Calculated properties

## KLaZr2O6 in P4/mmm
r2SCAN results
remark: without LO-TO splitting
highest zone-center phonon: 760 cm⁻¹

## GeSi7 in Pm, +3% shear strain between [010] and [100]
PBEsol results
remark: without LO-TO splitting
highest zone-center phonon: 498 cm⁻¹

## PdNi5Sn2 in Pmm2
PET-OMat-S (machine-learned potential) results
remark: without LO-TO splitting
highest zone-center phonon: 246 cm⁻¹

## HfSeO, two-dimensional (2D) nanosheet
r2SCAN results
remark: without LO-TO splitting
highest zone-center phonon: 465 cm⁻¹